[HSE06] Mg/Ta co-substituted Pca2₁ ZrO₂ (Mg on 3.12% of cation sites, Ta on 6.25% of cation sites), stress-free, one Zr₂₉Ta₂MgO₆₄ SQS, monodomain, 1 = long axis, 3 = polarization direction with fluorite as the nonpolar reference (remark: not checked against measurements): stiffness tensor element c44 = 88 GPa, stiffness tensor element c55 = 78 GPa, stiffness tensor element c66 = 117 GPa
[r2SCAN] Hf₀.₅Zr₀.₅O₂:Lu (Pca2₁, 6.25% cation-site substitution, 1.56% of O sites vacant for charge balance), one Hf₁₅Zr₁₅Lu₂O₆₃ quasi-random supercell as a single-domain (001) film, equibiaxial strain of -2%, Voigt axes set with 1 on the long axis and 3 on the polarization vector counted from the fluorite structure (remark: not checked against measurements): stiffness tensor element c44 = 89 GPa, stiffness tensor element c55 = 90 GPa, stiffness tensor element c66 = 133 GPa
[LDA] orthorhombic Pca2₁ ZrO₂, single-domain (011) epitaxial film at +3% in-plane biaxial strain, 1 ∥ long axis, 3 ∥ polarization defined relative to the fluorite phase (remark: not checked against measurements): stiffness tensor element c44 = 82 GPa, stiffness tensor element c55 = 68 GPa, stiffness tensor element c66 = 110 GPa
[r2SCAN+rVV10] polar orthorhombic (Pca21) ZrO2 with Ba on 3.12% of the cation sites and Nb on 6.25% of the cation sites, stress-free, one quasi-random Zr29Nb2BaO64 cell, single domain, axis 1 the long one and 3 along the polarization as counted from fluorite (remark: not checked against measurements): stiffness tensor element c44 = 82 GPa, stiffness tensor element c55 = 83 GPa, stiffness tensor element c66 = 116 GPa
[r2SCAN] HfO₂:La (Pca2₁, 6.25% cation-site substitution, 1.56% of O sites vacant for charge balance), one Hf₃₀La₂O₆₃ quasi-random supercell as a single-domain (111) film, equibiaxial strain of 0%, Voigt axes set with 1 on the long axis and 3 on the polarization vector counted from the fluorite structure (remark: not checked against measurements): stiffness tensor element c44 = 90 GPa, stiffness tensor element c55 = 78 GPa, stiffness tensor element c66 = 115 GPa
[r2SCAN] ZrO₂ (Pca2₁) doped with Ce at 6.25% of the cation sublattice, one Zr₃₀Ce₂O₆₄ quasi-random supercell as a single-domain (001) film, equibiaxial strain of +3%, Voigt axes set with 1 on the long axis and 3 on the polarization vector counted from the fluorite structure (remark: not checked against measurements): stiffness tensor element c44 = 73 GPa, stiffness tensor element c55 = 27 GPa, stiffness tensor element c66 = 67 GPa
[LDA] Hf₀.₅Zr₀.₅O₂:Ga (Pca2₁, 6.25% cation-site substitution, 1.56% of O sites vacant for charge balance), one Hf₁₅Zr₁₅Ga₂O₆₃ quasi-random supercell as a single-domain (001) film, equibiaxial strain of +1%, Voigt axes set with 1 on the long axis and 3 on the polarization vector counted from the fluorite structure (remark: not checked against measurements): stiffness tensor element c44 = 73 GPa, stiffness tensor element c55 = 66 GPa, stiffness tensor element c66 = 102 GPa
[r2SCAN] ZrO₂:Lu (Pca2₁, 18.8% cation-site substitution, 4.69% of O sites vacant for charge balance), stress-free, one Zr₂₆Lu₆O₆₁ SQS, monodomain, 1 = long axis, 3 = polarization direction with fluorite as the nonpolar reference (remark: not checked against measurements; the polar phase is strongly distorted): stiffness tensor element c44 = 63 GPa, stiffness tensor element c55 = 60 GPa, stiffness tensor element c66 = 69 GPa